Computed values

Crystal & System & Theory & Remark & E$_{ads}$ (negative for stable adsorption) [eV] \\
\hline
CH$_2$ on α-quartz SiO$_2$(0001) with 9.7 geminal silanols per nm² & coverage 0.70 per nm², intact & rev-vdW-DF2//r2SCAN+rVV10 & the same calculation in r2SCAN+rVV10 missed its lab check; at best metastable, as a reacted form is lower in r2SCAN+rVV10 & -1.13 \\